Simulation summary

PbMnNb (P$\bar{6}$2m, no. 189), on the lattice of NbMnGe
functional: DFT-PBEsol
density of states within about 0.2 eV of the Fermi energy: 0.647 states/eV per atom
spin polarization near the Fermi level: 38.21 %
maximum spin magnetic moment on a single atom: 0.745 μB

MoW$_{2}$Ta$_{2}$N$_{5}$ (P3m1, no. 156), +2.4% biaxial strain in the (0001) plane, other dimensions held
functional: DFT-PBEsol
remark: doubtful: the k-mesh, or the interpolation on it, may be too coarse
density of states within about 0.2 eV of the Fermi energy: 0.419 states/eV per atom

fluorite-type CoSi2 (Fm-3m), at 5 GPa
functional: LAK
density of states within about 0.2 eV of the Fermi energy: 0.318 states/eV per atom
Fermi velocity averaged over the Fermi surface: 7.864 10⁵ m/s

EuGaAl3 (I-4m2), -2% biaxial strain in the (001) plane
functional: DFT-PBEsol
remark: doubtful
density of states within about 0.2 eV of the Fermi energy: 0.378 states/eV per atom
spin polarization near the Fermi level: 29.55 %

RuZr$_{2}$N$_{3}$ (P$\bar{3}$m1, no. 164)
functional: WC
density of states within about 0.2 eV of the Fermi energy: 0.334 states/eV per atom

Ti$_{3}$SSe$_{5}$ (P3m1, no. 156)
functional: rev-vdW-DF2
density of states within about 0.2 eV of the Fermi energy: 0.300 states/eV per atom

MoTi$_{3}$N$_{2}$ (Imm2, no. 44), -3% biaxial strain in the (100) plane
functional: DFT-r2SCAN
remark: doubtful: the average over energy may be far from the value at the Fermi level itself, and can even change the other way
density of states within about 0.2 eV of the Fermi energy: 0.609 states/eV per atom

CoPd (P-6m2), on the lattice of CoAg
functional: DFT-PBEsol
density of states within about 0.2 eV of the Fermi energy: 1.114 states/eV per atom
Fermi velocity averaged over the Fermi surface: 3.289 10⁵ m/s
spin polarization near the Fermi level: -72.06 %
maximum spin magnetic moment on a single atom: 2.041 μB
observed: unstrained CoPd (phase not stated): ordered moment = 2 μB (for Co, neutron diffraction)